We ran ωB97M-V//PBE0-D3(BJ) on the gas-phase reaction cyclo[CH(CH3)CH2CH2CH2CH2] → cyclo[C(CH3)CH2CH2CH2CH2] + H (remark: not checked against measurements) and found that its reaction enthalpy at 298 K is 392.2 kJ/mol.
When P on N's site in beta-Si3N4 (P63/m) (on the N site with 3 Si neighbours at a mean 1.73 Å, net spin 1 μB at charge +1 and 0 μB at charge 0, in a metastable form at charge 0) is calculated with HISS (remark: one charge is never the lowest (negative U); such values missed their lab check), the Franck–Condon shift d<sub>FC</sub> in charge state +1, from the geometry of charge state 0 is 0.79 eV, the dimensionless Huang–Rhys coupling constant S for the defect relaxing in charge state +1 from its charge 0 geometry is 10, the effective vibrational energy ħΩ of the charge +1 state along the +1/0 configuration coordinate is 67 meV, the Franck–Condon shift d<sub>FC</sub> in charge state 0, from the geometry of charge state +1 is 0.84 eV, the dimensionless Huang–Rhys coupling constant S for the defect relaxing in charge state 0 from its charge +1 geometry is 11 and the effective vibrational energy ħΩ of the charge 0 state along the +1/0 configuration coordinate is 70 meV.
When the reaction SiCl2I2* → SiCl2I* + I* on Si-terminated TiSi(210) (axes b < c < a) is calculated with r2SCAN+rVV10//rev-vdW-DF2 (remark: the same calculation in rev-vdW-DF2 missed its lab check; the barrier may be too low, as DFT didn't follow the whole path; it probably has a faster way to split), the transition-state energy referenced to the vapour-phase reactant is -1.89 eV.
We ran r2SCAN+rVV10 on Ti-doped orthorhombic Pbcn HfO<sub>2</sub> with 6.25% of cation sites doped (clamped to the polar phase's (001) plane at -3% biaxial strain, in its own lowest orientation, one quasi-random Hf30Ti2O64 cell) and found that its mean Bader charge on Ti atoms is 2.38 e, its mean Bader charge on Hf atoms is 2.73 e and its mean Bader charge on O atoms is -1.35 e.
When CH<sub>3</sub>CC* → CH<sub>2</sub>CC* + H* on W(110) is calculated with RPBE//rev-vdW-DF2 (remark: not checked against measurements), the surface reaction energy ΔE, each adsorbate in its own cell is 0.23 eV.
When an O atom (bonded to 4 In; 3.46 Å from the defect) at an O vacancy holding one H (charge +1; as H on metal; the missing O was bonded to 3 In; nearest metals In at 2.0 Å, In at 2.1 Å, In at 2.8 Å, In at 3.3 Å and In at 3.7 Å) in indium zinc oxide (amorphous, 2 In per 1 Zn) is calculated with HSE06 on r2SCAN geometries (remark: such values missed their lab check; a learned potential made the glass), the oxygen-17 quadrupolar coupling C_Q is -2.28 MHz.
When the asymmetric 61.9° grain boundary (1 -5 5)/(-7 -1 1) (Σ17) in fcc Ir is calculated with r²SCAN (remark: not checked against measurements), the GB energy is 1.28 J m⁻².
When gaseous TiCl(NH2) (name: amidochlorotitanium) is calculated with ωB97M-V without VV10//ωB97X-D3(BJ) (remark: not checked against measurements), the static isotropic electronic polarizability α<sub>iso</sub> is 11.0 Å3.
When the conversion of adsorbed Ti(NH<sub>3</sub>)Cl to adsorbed Ti(HCl)(NH<sub>2</sub>) on the N/Ti-terminated TiN(100) surface is calculated with harmonic transition-state theory on rev-vdW-DF2 (remark: this method missed its lab check on barriers), the log10 k<sub>fwd</sub> (s⁻¹) at 200 °C is -4.9, the log10 k<sub>fwd</sub> (s⁻¹) at 300 °C is -1.7, the log10 k<sub>fwd</sub> (s⁻¹) at 400 °C is 0.5 and the log10(k_−1/s⁻¹), reverse step, T = 300 °C is 10.3.
When a rutile TiO<sub>2</sub> supercell (8 formula units) with 1 Zr substituting for Ti ((110) film clamped to the lattice of RuO2, space group P1, the ideal rutile cell's axes a ≤ b, single domain at 0 K and fixed strain) is calculated with r2SCAN+rVV10 with PBEsol's Born charges and ε∞ (remark: this method missed its lab check; a very soft mode makes the permittivity uncertain normal to the film; functionals give different space groups; for one orientation of the dopants; the cell is polar, so this may be a frozen ferroelectric's response; undoped rutile TiO2 comes out much too soft), the ⟨ε<sub>s</sub>⟩ is 630, the out-of-plane static dielectric constant is 276, the static dielectric constant ε<sub>0</sub> in the a direction is 238, the b-axis static dielectric constant is 286 and the static dielectric tensor component ε<sub>cc</sub> is 1360.
We ran r2SCAN+rVV10 on Mo(NMe2)4 adsorbed on diamond(100)-(2×1), with one H on each dimer atom (coverage 0.99 per nm², intact) and found that its surface deformation energy is 0.00 eV, its adsorbate contribution to the deformation energy is 0.00 eV, its adsorbate-surface interaction energy E<sub>int</sub> at the adsorbed geometry is -0.59 eV and its non-local van der Waals contribution to the adsorption energy is -0.53 eV.
When the reaction O-H* + Ru(PhEt)(Et-chd) → O-Ru(Et-chd)(PhEt·H)* (Ru(PhEt)(Et-chd) = (1-ethyl-1,4-cyclohexadiene)(ethylbenzene)ruthenium) on amorphous TiO<sub>2</sub> with 4.1×10¹⁴ OH/cm² (1.46 nm² cell) is calculated with rev-vdW-DF2//r2SCAN+rVV10 (remark: r2SCAN+rVV10 missed its lab check on barriers; a higher saddle may lie on the way; a lower path may exist; crowded by its periodic images; one patch of a glass that a learned potential made; the saddle covers only part of the step), the activation energy E<sub>a</sub> referenced to the adsorbed state is 1.22 eV.